Computed values

B2GP-PLYP-D3(BJ)//ωB97X-D3(BJ) gives the gas-phase electron-impact dissociative ionization e + Y(NH2)3 → Y(NH2)2⁺ + NH2 + 2e (remark: not checked against measurements) a thermochemical threshold energy at 0 K of 9.64 eV.
ωB97M-V//ωB97X-D3(BJ) gives the gas-phase ion-pair formation e⁻ + Mo(Me-amd) → Mo⁺ + Me-amd⁻ + e⁻ (Me-amd: N,N'-dimethylacetamidinato) (remark: not checked against measurements) a thermochemical threshold energy at 0 K of 7.92 eV.
PBE0-D3(BJ)//ωB97X-D3(BJ) gives the gas-phase dissociative ionization e⁻ + GeH(OMe) → GeH⁺ + OCH3 + 2 e⁻ (remark: not checked against measurements) a thermochemical threshold energy at 0 K of 11.45 eV.
r2SCAN-D4//ωB97X-D3(BJ) predicts that the PH(SH) + H⁻ channel of DEA to gaseous PH2(SH) (remark: not checked against measurements) has a thermochemical threshold energy at 0 K of 2.35 eV.
r2SCAN-D4//ωB97X-D3(BJ) predicts that the gas-phase dissociative ionization e⁻ + CH2FI → CH2I + F⁺ + 2 e⁻ has a thermochemical threshold energy at 0 K of 21.99 eV.
r2SCAN-D4//ωB97X-D3(BJ) predicts that the gas-phase dissociative electron attachment e⁻ + BaH2 → BaH + H⁻ (remark: not checked against measurements) has a thermochemical threshold energy at 0 K of 1.73 eV.
B2GP-PLYP-D3(BJ)//ωB97X-D3(BJ) predicts that the SF + F⁻ channel of DEA to gaseous SF2 (remark: not checked against measurements) has a thermochemical threshold energy at 0 K of 0.35 eV.
r2SCAN-D4//ωB97X-D3(BJ) predicts that the InClI + I⁻ channel of DEA to gaseous InClI2 (remark: not checked against measurements) has a thermochemical threshold energy at 0 K of -0.48 eV.
ωB97M-V//ωB97X-D3(BJ) predicts that the gas-phase ion-pair formation e⁻ + BaH → Ba⁺ + H⁻ + e⁻ (remark: not checked against measurements) has a thermochemical threshold energy at 0 K of 6.48 eV.
B2GP-PLYP-D3(BJ)//ωB97X-D3(BJ) predicts that the gas-phase dissociative ionization e⁻ + SnMe3(CH2Ph) → SnMe3 + CH2Ph⁺ + 2 e⁻ (remark: not checked against measurements) has a thermochemical threshold energy at 0 K of 9.69 eV.
PBE0-D3(BJ)//ωB97X-D3(BJ) predicts that the MoH2Cl + Cl⁺ + 2e⁻ channel in the electron ionization of gas-phase MoH2Cl2 (remark: not checked against measurements) has a thermochemical threshold energy at 0 K of 16.93 eV.
B2GP-PLYP-D3(BJ)//ωB97X-D3(BJ) gives the gas-phase dissociative ionization e⁻ + MoOCl(NEtMe) → MoO(NEtMe)⁺ + Cl + 2 e⁻ (remark: not checked against measurements; a ground state's spin is unsure) a thermochemical threshold energy at 0 K of 11.49 eV.